Simulation summary

[DFT (r2SCAN)] Sc4Rh2PtSn [R-3m]: interband ε2 (3 eV) = 10, interband ε2 (5 eV) = 12
[DFT (r2SCAN)] CaTlH [P4/nmm]: interband ε2 (3 eV) = 14, interband ε2 (5 eV) = 2.7
[DFT (r2SCAN)] CaAg2Ga3 [C2/m]: interband ε2 (0.5 eV) = 117, interband ε2 (0.75 eV) = 75, interband ε2 (1 eV) = 53, interband ε2 (1.25 eV) = 35, interband ε2 (1.5 eV) = 28, interband ε2 (2 eV) = 20
[DFT (r2SCAN)] SrCa5Ga6 [Cmmm]: interband ε2 (3 eV) = 8.7, interband ε2 (5 eV) = 4.4
[r²SCAN+rVV10] KV3Sb5 [P6/mmm]: interband ε2 (0.5 eV) = 21, interband ε2 (0.75 eV) = 22, interband ε2 (1 eV) = 21, interband ε2 (1.25 eV) = 13, interband ε2 (1.5 eV) = 12, interband ε2 (2 eV) = 13
[DFT (r2SCAN)] Sc3ZrAl8 [R3m]: interband ε2 (0.5 eV) = 40, interband ε2 (0.75 eV) = 28, interband ε2 (1 eV) = 28, interband ε2 (1.25 eV) = 31, interband ε2 (1.5 eV) = 38, interband ε2 (2 eV) = 36
[DFT (r2SCAN)] ScHfRhIr [F-43m]: interband ε2 (3 eV) = 8.3, interband ε2 (5 eV) = 14
[DFT (r2SCAN)] La2Cu3Ga5 [Ibam]: interband ε2 (3 eV) = 12, interband ε2 (5 eV) = 8.0
[DFT (r2SCAN)] SrPdGe2Si [I4mm]: interband ε2 (3 eV) = 19, interband ε2 (5 eV) = 7.0
[DFT (r2SCAN)] MgZrIrPt [F-43m]: interband ε2 (3 eV) = 13, interband ε2 (5 eV) = 12
[DFT (r2SCAN)] CuAu4Al [Cmmm]: interband ε2 (3 eV) = 6.2, interband ε2 (5 eV) = 4.5
[DFT (r2SCAN)] NiPt2Se4 [Fd-3m]: interband ε2 (0.5 eV) = 7.1, interband ε2 (0.75 eV) = 23, interband ε2 (1 eV) = 37, interband ε2 (1.25 eV) = 34, interband ε2 (1.5 eV) = 36, interband ε2 (2 eV) = 22
[DFT (r2SCAN)] Ba2PdGe [Amm2]: interband ε2 (3 eV) = 11, interband ε2 (5 eV) = 4.4
[DFT (r2SCAN)] Pd14AgSn [P4/mmm]: interband ε2 (3 eV) = 9.6, interband ε2 (5 eV) = 5.1
[DFT (r2SCAN)] Ba3Mg4Si4 [Immm]: interband ε2 (3 eV) = 20, interband ε2 (5 eV) = 5.8
[DFT (r2SCAN)] Hf2Ir3Si [R-3m]: interband ε2 (0.5 eV) = 43, interband ε2 (0.75 eV) = 45, interband ε2 (1 eV) = 40, interband ε2 (1.25 eV) = 31, interband ε2 (1.5 eV) = 30, interband ε2 (2 eV) = 18
[DFT (r2SCAN)] YbCd3O4 [Cmmm]: interband ε2 (3 eV) = 0.42, interband ε2 (5 eV) = 3.8
[DFT (r2SCAN)] CaLaAgSi3 [Fmmm]: interband ε2 (3 eV) = 16, interband ε2 (5 eV) = 8.7
[r²SCAN+rVV10] NH4InI3 [Pmm2]: interband ε2 (3 eV) = 2.7, interband ε2 (5 eV) = 3.6
[DFT (r2SCAN)] MoRh2 [Pnma]: interband ε2 (3 eV) = 33, interband ε2 (5 eV) = 9.5
[DFT (r2SCAN)] ScNi2RhB [P4/mmm]: interband ε2 (3 eV) = 15, interband ε2 (5 eV) = 8.2
[DFT (r2SCAN)] CaScMgIn [F-43m]: interband ε2 (0.5 eV) = 67, interband ε2 (0.75 eV) = 50, interband ε2 (1 eV) = 19, interband ε2 (1.25 eV) = 20, interband ε2 (1.5 eV) = 27, interband ε2 (2 eV) = 13
[DFT (r2SCAN)] ScHfNi4 [F-43m]: interband ε2 (0.5 eV) = 88, interband ε2 (0.75 eV) = 57, interband ε2 (1 eV) = 36, interband ε2 (1.25 eV) = 45, interband ε2 (1.5 eV) = 59, interband ε2 (2 eV) = 21
[DFT (r2SCAN)] La2CeYN4 [P2/m]: interband ε2 (3 eV) = 5.7, interband ε2 (5 eV) = 3.5
[r²SCAN+rVV10] Y4SbTe3 [Pm-3m]: interband ε2 (3 eV) = 5.2, interband ε2 (5 eV) = 8.8
[DFT (r2SCAN)] ScNi2Ga [P63/mmc]: interband ε2 (0.5 eV) = 78, interband ε2 (0.75 eV) = 28, interband ε2 (1 eV) = 19, interband ε2 (1.25 eV) = 21, interband ε2 (1.5 eV) = 21, interband ε2 (2 eV) = 13
[DFT (r2SCAN)] Zr2RhAl3 [P63/mmc]: interband ε2 (0.5 eV) = 45, interband ε2 (0.75 eV) = 39, interband ε2 (1 eV) = 39, interband ε2 (1.25 eV) = 29, interband ε2 (1.5 eV) = 24, interband ε2 (2 eV) = 20
[DFT (r2SCAN)] Ti5In2C3 [R-3m]: interband ε2 (0.5 eV) = 37, interband ε2 (0.75 eV) = 28, interband ε2 (1 eV) = 24, interband ε2 (1.25 eV) = 19, interband ε2 (1.5 eV) = 18, interband ε2 (2 eV) = 20
[r²SCAN+U] MgZn2Cr3O8 [R-3m]: interband ε2 (0.5 eV) = 10, interband ε2 (0.75 eV) = 2.0, interband ε2 (1 eV) = 0.91, interband ε2 (1.25 eV) = 1.1, interband ε2 (1.5 eV) = 0.51, interband ε2 (2 eV) = 0.41
[DFT (r2SCAN)] SrAuZn2Sn [Imm2]: interband ε2 (0.5 eV) = 34, interband ε2 (0.75 eV) = 28, interband ε2 (1 eV) = 19, interband ε2 (1.25 eV) = 22, interband ε2 (1.5 eV) = 23, interband ε2 (2 eV) = 22
[DFT (r2SCAN)] LaMn2Ir3 [P6/mmm]: interband ε2 (3 eV) = 16, interband ε2 (5 eV) = 7.5
[DFT (r2SCAN)] Zr6CN5 [C2/m]: interband ε2 (0.5 eV) = 171, interband ε2 (0.75 eV) = 34, interband ε2 (1 eV) = 11, interband ε2 (1.25 eV) = 5.3, interband ε2 (1.5 eV) = 2.9, interband ε2 (2 eV) = 1.2